Simulation summary

| compound | symmetry | case | functional | calculated E_g [eV] | lab value |
|---|---|---|---|---|---|
| CSi7 | P3m1 | lattice parameters set to Ge7C values | PBEsol | 0.00 | - |
| Zr3HfO8 | Pmm2 | +2% uniaxial strain along [001] | HSE06@PBE | 6.24 | - |
| Ti2NTe | Pmm2 | on the lattice of Hf2NTe | LDA | 0.00 | - |
| Ag2InSn intermetallic | Cmmm | (010) in-plane biaxial strain of +2% | r2SCAN+rVV10 | 0.00 | - |
| potassium titanium molybdenum oxide K2TiMoO6 | P4/mmm | at 5 gigapascals | PBE | 0.00 | - |
| dimagnesium titanate | Fd-3m | lattice parameters set to Mg2SiO4 values | HSE06 | 6.55 | - |
| cuprite-type argentous oxide | - | (001) in-plane biaxial strain of -0.8% | PBE | 0.00 | unstrained Ag2O (Pn-3m): band gap = 1.2 eV (approximate value) |
| 4H-zinc(II) sulfide | - | under biaxial strain of +1.5% in the (0001) plane, other dimensions fixed | PBEsol | 1.99 | unstrained ZnS (4H, P63mc): band gap = 3.85 eV |